Formula; Case; Method; Remark; Mean abs(C_Q) of ¹⁷O over 32 sites [MHz]; Minimum magnitude of the ¹⁷O quadrupolar coupling constant C_Q over 32 sites [MHz]; Largest absolute ¹⁷O quadrupole coupling constant C_Q among 32 sites [MHz]; ¹⁷O NQCC (C_Q) magnitude scatter (1σ, N = 32 sites) [MHz]; Size of the quadrupole coupling C_Q of ¹⁷O, mean over the 8 sites where it's bonded to 2 Ga [MHz]; Average magnitude of C_Q = e²qQ/h for ¹⁷O over the 5 sites with a bonding environment of 1 Ga and 1 Zn [MHz]
amorphous mixed oxide of indium, gallium and zinc in the atomic proportions 1:2:1; hydroxyl's O at interstitial H (charge +1); r2SCAN; "such values missed their lab check; a learned potential made the glass; some sites include a lasting rearrangement of the glass"; 6.08; 4.49; 7.89; 0.93; 6.77; 5.90